Simulation summary

Formula, Symmetry, Theory, Result
Ni4Rh3Ir, "C2/m, monoclinic", r2SCAN, Bader partial charge averaged over Ni sites 0.23 e; Bader partial charge averaged over Rh sites -0.17 e; Bader partial charge averaged over Ir sites -0.40 e
Sr4Nb2O9, "P-1, triclinic", r2SCAN, Bader partial charge averaged over Sr sites 1.61 e; Bader partial charge averaged over Nb sites 2.82 e; Bader partial charge averaged over O sites -1.34 e
CaLa4Y2, R-3m, r2SCAN, Bader partial charge averaged over La sites -0.19 e; Bader partial charge averaged over Y sites 0.16 e
BaIn2P2, P2/m, r2SCAN+rVV10, Bader partial charge averaged over Ba sites 1.35 e; Bader partial charge averaged over In sites 0.60 e; Bader partial charge averaged over P sites -1.28 e